First-principles data

| Formula | Symmetry | Case | Theory | Remark | Result |
|---|---|---|---|---|---|
| Hf3Se10Zr2 | C2/m, #12 | isolated sheet, 1 layer | r²SCAN+D3(BJ) | - | heat of formation -1.47 eV atom⁻¹ |
| Hf4O5 | I4/m, #87 | - | r2SCAN | - | density of states within about 0.4 eV of the Fermi energy 0.300 states/eV per atom |
| Al3As5Ga2 | C2, #5 | neutral Al monovacancy (V_Al) (site 1 of 2), 40-atom cell | r2SCAN | - | total magnetization of the cell 3 Bohr magnetons; largest single-site spin moment (m_max) 0.318 Bohr magnetons |
| AgCu5Pt4 | P4/mmm, #123 | (101) slab, 5.4 Å film | LDA | - | density of states within about 0.2 eV of the Fermi energy 0.858 states/eV per atom |
| AlMg14Zr | Amm2, #38 | - | HISS | - | density of states within about 0.4 eV of the Fermi energy 0.382 states/eV per atom |
| O4VZr | P2/c, #13 | - | r²SCAN+rVV10 | - | largest single-site spin moment (m_max) 0.827 Bohr magnetons |
| RhRuZr4 | P4/mmm, #123 | - | PBEsol | - | density of states within about 0.2 eV of the Fermi energy 0.790 states/eV per atom; G_VRH 64.45 GPa; E_Hill 168.9 GPa; c11 256.6 GPa; c12 106.9 GPa; c13 103.5 GPa |
| Sr2RuGa3 | P63/mmc | - | HSE03 | - | density of states within about 0.4 eV of the Fermi energy 0.498 states/eV per atom |
| TaTiW2 | Imm2, #44 | - | vdW-DF2 | - | density of states within about 0.2 eV of the Fermi energy 1.019 states/eV per atom; mean carrier speed at the Fermi energy 3.866 10⁵ m/s; G_VRH 66.19 GPa; E_Hill 178.2 GPa; Hill-averaged Poisson ratio 0.346; longitudinal sound speed in the polycrystalline material 4.475 km/s |
| AlPd | P213, #198 | substitutional Sn impurity at the Al site (Sn_Al), 1 in 16 | PBEsol | doubtful | energy of substitution 0.89 eV |
| In4Au8BiSb3 | Fmm2 | - | BEEF-vdW | - | heat of formation -0.09 eV atom⁻¹ |
| CoCu3Pt2Ti2 | Pm, #6 | - | PBEsol | doubtful: the average over energy may be far from the value at the Fermi level itself, and can even change the other way | density of states within about 0.4 eV of the Fermi energy 0.617 states/eV per atom |
| Cl6HfRb2 | R-3, #148 | (10-11) slab, 11.6 Å film | PBEsol | - | E_vac − E_CBM 2.71 eV |
| 2H delafossite AlCuO2 | - | (10-10) slab, 12.3 Å film | LDA | - | E_vac − E_CBM 3.70 eV |
| PtTi2 | I4/mmm, #139 | substitutional Ag impurity at the Pt site (Ag_Pt), 1 in 9 | PBEsol | - | density of states within about 0.4 eV of the Fermi energy 0.739 states/eV per atom |
| CdTe2Zn | Pmc21, #26 | - | PET-OMAD-S (machine-learned potential) | - | average volume per atom 31.0 Å3/atom |